At the r²SCAN level, ScNi4B2 (Cmmm) shows a Ni d-band mismatch vs. Pd (occupied states) of 0.30 eV.
At the r²SCAN level, Nb1 Ni4 Si4 Zr1 (P4/mmm, No. 123) shows a Ni d-band mismatch vs. Pd (occupied states) of 0.26 eV.
According to r²SCAN, Ni2Si (Cmc21) has a Ni d-band mismatch vs. Pd (occupied states) of 0.21 eV.
According to r²SCAN, Ni7 Zr2 (C2/m, No. 12) has a Ni d-band mismatch vs. Pd (occupied states) of 0.67 eV.